Computed values

r2SCAN with HSE06 band edges predicts that a substitutional Cl impurity at the O site in monoclinic LiTa3O8 [No. 15] (8f site at (0.15, 0.05, 0.06), most favorable growth conditions for the defect) has a formation energy at the VBM for charge state +1 of -2.64 eV, a formation energy at the VBM for charge state 0 of 1.86 eV and a formation energy at the VBM for charge state -1 of 6.66 eV.

r2SCAN+U predicts that a (11-1) slab of monoclinic CaFe2Si4O12 [No. 5] (outermost layer 0.5 Ca (out of CaO), subsurface O, from the bulk band edges) has an IP of 7.02 eV.

r2SCAN with HSE06 band edges gives a substitutional Mg impurity at the Cu site in stannite-type CuZn2InSe4 (under the most favorable growth conditions for the defect) a formation energy at the VBM for charge state +1 of -0.62 eV and a formation energy at the VBM for charge state 0 of 0.80 eV.

r2SCAN predicts that a (21-31) slab of rhombohedral Sr6Rh5O15 [No. 155] (outermost layer O (out of RhO2), subsurface Sr (out of SrO), a half-occupied layer of O, Rh, SrO, RhO, 2 O and RhO2) has a work function Φ of 3.89 eV.

r2SCAN predicts that a (100) slab of cubic manganese [No. 217] (outermost layer 2 Mn, subsurface 2 Mn and 4 Mn) has a μ_loc (topmost Mn atoms) of 4.10 μ_B.

r2SCAN predicts that a (0001) slab of trigonal AgTi3S6 [No. 163] (outermost layer Ag, subsurface 3 S and, on the other side, outermost layer 3 S, subsurface 3 Ti) has an average surface energy of 0.37 J m⁻² and a mean direction-averaged surface stress (tensile positive) of -0.1 N/m.

r2SCAN with HSE06 band edges predicts that Be vacancy in BaBe2Si2O7 [Pmn21] (remark: further charges may be stable) has a 300 K emission peak width (FWHM) for capture of a CBM electron by the -1 charge state of 0.72 eV.

DD-RSH-CAM predicts that interstitial O in PbB4O7 [Pmn21] has a (2+/+) level relative to the valence band maximum of 0.64 eV, a (2+/+) level's depth below the conduction band minimum of 6.23 eV, a (+/0) level relative to the valence band maximum of 1.23 eV, a (+/0) level's depth below the conduction band minimum of 5.65 eV, a (0/2-) level relative to the valence band maximum of 3.92 eV and a (0/2-) level's depth below the conduction band minimum of 2.96 eV.